Calculated properties

Crystal	System	Method	Remark	Result
a-Si3N4 with 4.3 NH2 sites and 4.3 NH sites per nm² of surface	Ru atom (bonded to 4 O, and to N of the surface) of intact adsorbed RuO4, adsorbate coverage of 0.86 per nm²	r2SCAN ΔSCF on r2SCAN+rVV10 geometries	its lab check passed, but had no case like this; one small patch, and a learned potential made the glass; the surface is metastable, as it has a lower form; its calibration, in a metal, may not carry over; a bond of the surface opens; less sure, as electrons probably drifted into a level that the hole pulls down; functionals disagree widely; less sure for a transition metal in a compound	core-level Ru 3d5/2 binding energy (from the vacuum level of the adsorbate-free surface, calibrated to one measured line) 288.30 eV
clean Ru(0001)	surface Ru atom (bonded to 9 Ru, and to Cl and Hf of the adsorbate; level with the adsorbate-free surface's top heavy atom) beside reacted HfCp2Cl2 (split into C10H10ClHf (on Ru) and Cl (on Ru)), adsorbate coverage of 0.99 per nm²	RPBE ΔSCF on r2SCAN+rVV10 geometries	its lab check passed, but had no case like this; other products may be lower	core-level Ru 3d5/2 binding energy (from the Fermi level, calibrated to one measured line) 279.76 eV; core-level Ru 3d5/2 binding-energy shift (relative to the substrate's own line) -0.23 eV
RuAl(110) (clean surface)	surface Ru atom (bonded to 6 Al and 4 Ru, and to C and Al of the adsorbate; 0.2 Å above the adsorbate-free surface's top heavy atom) beside intact adsorbed AlEt3, adsorbate coverage of 1.00 per nm²	r2SCAN ΔSCF on r2SCAN+rVV10 geometries	its lab check passed, but had no case like this; its calibration, in a metal, may not carry over	core-level Ru 3d5/2 binding energy (from the Fermi level, calibrated to one measured line) 278.93 eV
bare Cu(111)	Ru atom (bonded to 4 O, and to Cu of the surface) of intact adsorbed RuO4, coverage 1.14 per nm²	PBEsol ΔSCF on r2SCAN+rVV10 geometries	its lab check passed, but had no case like this; its calibration, in a metal, may not carry over; less sure for a transition metal in a compound	core-level Ru 3d5/2 binding energy (from the Fermi level, calibrated to one measured line) 281.39 eV